EAM (force field) gives Ti4Co3Pd (R-3m) a bulk elastic modulus of 134 GPa.